- Li3TbSc2Se6 (C2/m): r²SCAN hole mass (at 3° from the normal to the ab plane) 0.70 m_e, hole mass (along b) 0.82 m_e, hole mass (at 3° from a) 0.85 m_e
- Ca2 I6 Mn1 (R-3): r2SCAN+U+rVV10 hole mass (in the ab plane) 13 m_e, hole mass (along c) 13 m_e
- Ca1 Cu1 F6 Sr1 (P-31c): r²SCAN hole mass (along c) 36 m_e
- Cl4 Cs1 Ga1 (Pnma): r2SCAN+rVV10 hole mass (along b) 2.0 m_e, hole mass (along c) 36 m_e
- Ag3 Cs1 Gd2 Se5 (Cmcm): r2SCAN+rVV10 hole mass (along a) 0.28 m_e, hole mass (along c) 1.1 m_e, hole mass (along b) 2.1 m_e
- F11 Na1 V1 Zr2 (C2/m): r2SCAN+U hole mass (along b) 41 m_e
- Ag2GaAlSe4 (I-4): r2SCAN+rVV10 hole mass (in the ab plane) 1.1 m_e, hole mass (along c) 0.52 m_e
- BaAu2S2 (I41/amd): r2SCAN+rVV10 hole mass (in the ab plane) 0.59 m_e, hole mass (along c) 2.6 m_e